DFT (r2SCAN) gives Pt₅Ga₂Al (space group Pbam) a Pt 5d electron count per atom (filled states) of 9.0, a Pt 5d-band center vs. E_F (occupied states) of -3.91 eV, a Ga 4s electron count per atom (filled states) of 1.1, a Ga 4s-band center vs. E_F (occupied states) of -7.87 eV, a Ga 4p electron count per atom (filled states) of 2.2 and a Ga 4p-band center vs. E_F (occupied states) of -5.24 eV.
DFT (r2SCAN) predicts that YRh₄In₆ (space group I4̄2m) has an In 5p electron count per atom (filled states) of 1.8 and an In 5p-band center vs. E_F (occupied states) of -2.83 eV.
DFT (r2SCAN) predicts that La2Ni3AgSb4 (space group P-4m2) has an Ag 4d electron count per atom (filled states) of 9.8, an Ag 4d-band center vs. E_F (occupied states) of -5.76 eV, a Sb 5s electron count per atom (filled states) of 1.6, a Sb 5s-band center vs. E_F (occupied states) of -10.07 eV, a Sb 5p electron count per atom (filled states) of 3.6 and a Sb 5p-band center vs. E_F (occupied states) of -3.70 eV.
DFT (r2SCAN) predicts that ZrSnSb (space group P4/nmm) has a Zr 4d electron count per atom (filled states) of 3.2, a Zr 4d-band center vs. E_F (occupied states) of -1.83 eV, a Sn 5s electron count per atom (filled states) of 1.3, a Sn 5s-band center vs. E_F (occupied states) of -7.64 eV, a Sn 5p electron count per atom (filled states) of 2.7 and a Sb 5s electron count per atom (filled states) of 1.6.
r2SCAN+rVV10 gives C12H10Br2N2Zn (space group P-1) a N 2p electron count per atom (filled states) of 3.6, a band center ε_2p − E_VBM of occupied N states of -4.82 eV, a H 1s electron count per atom (filled states) of 0.7, a band center ε_1s − E_VBM of occupied H states of -5.69 eV, a Zn 3d electron count per atom (filled states) of 10 and a band center ε_3d − E_VBM of occupied Zn states of -5.18 eV.
DFT (r2SCAN) predicts that Ba₃Mg₂Ag₂Au₄ (space group P3̄m1) has a Ba 5p electron count per atom (filled states) of 6.0, a Ba 5p-band center vs. E_F (occupied states) of -14.06 eV, an Ag 4d electron count per atom (filled states) of 9.9, an Ag 4d-band center vs. E_F (occupied states) of -4.95 eV, an Au 5d electron count per atom (filled states) of 9.9 and an Au 5d-band center vs. E_F (occupied states) of -4.67 eV.
DFT (r2SCAN) predicts that LaTi₂Co₂ (space group I4/mmm) has a La 5d electron count per atom (filled states) of 2.5, a La 5d-band center vs. E_F (occupied states) of -2.01 eV, a La 4f electron count per atom (filled states) of 0.2, a La 4f-band center vs. E_F (occupied states) of -1.47 eV, a Ti 3d electron count per atom (filled states) of 2.9 and a Ti 3d-band center vs. E_F (occupied states) of -1.63 eV.
DFT (r2SCAN) predicts that K2CaCr2O8·2H2O (space group P-1) has a K 3p electron count per atom (filled states) of 6.0, a band center ε_3p − E_VBM of occupied K states of -10.63 eV, a Cr 3d electron count per atom (filled states) of 3.9, a band center ε_3d − E_VBM of occupied Cr states of -3.21 eV, an O 2p electron count per atom (filled states) of 4.8 and a band center ε_2p − E_VBM of occupied O states of -1.87 eV.
r2SCAN+rVV10 gives Rb₄LiCe₃Se₈ (space group R3̄m) a Rb 4p electron count per atom (filled states) of 6.0, a Rb 4p-band center vs. E_F (occupied states) of -11.06 eV, a Ce 5d electron count per atom (filled states) of 2.0, a Ce 4f electron count per atom (filled states) of 1.0, a Ce 4f-band center vs. E_F (occupied states) of -0.99 eV and a Se 4p electron count per atom (filled states) of 4.8.
DFT (r2SCAN) predicts that K14ZnGe16 (space group Pmn21) has a Ge 4p electron count per atom (filled states) of 3.0 and a band center ε_4p − E_VBM of occupied Ge states of -1.69 eV.
DFT (r2SCAN) predicts that Ag₄Zn₂Sn (space group I4/mmm) has an Ag 4d electron count per atom (filled states) of 9.9, an Ag 4d-band center vs. E_F (occupied states) of -5.06 eV, a Zn 3d electron count per atom (filled states) of 10, a Zn 3d-band center vs. E_F (occupied states) of -7.55 eV, a Sn 5s electron count per atom (filled states) of 1.8 and a Sn 5s-band center vs. E_F (occupied states) of -6.83 eV.
DFT (r2SCAN) gives PrCuPb (space group P63/mmc) a Pr 5d electron count per atom (filled states) of 2.1, a Pr 5d-band center vs. E_F (occupied states) of -2.11 eV, a Cu 3d electron count per atom (filled states) of 9.8, a Cu 3d-band center vs. E_F (occupied states) of -3.01 eV, a Pb 6s electron count per atom (filled states) of 1.5 and a Pb 6s-band center vs. E_F (occupied states) of -9.13 eV.